| formula | space group | case | theory | remark | result |
|---|---|---|---|---|---|
| ScZn<sub>2</sub> | P6/mmm | - | LDA | without LO-TO splitting | highest optical phonon frequency at Γ 236 1/cm |
| ordered LaAlTe<sub>0.5</sub>Se<sub>1.5</sub> | Pm | - | HSE06 | - | calculated E<sub>g</sub>^dir 1.004 eV; hole effective mass (harmonic mean over directions) 0.287 m_0 |
| TiVC | P21/m | - | PBEsol | - | atomic volume 12 A^3/atom |
| spinel cadmium indate | Fd-3m | under biaxial strain of +1% in the (110) plane | vdW-DF-cx | - | elastic strain energy 1.775 meV/atom; half-trace of the in-plane stress tensor (compression negative) 1.975 GPa |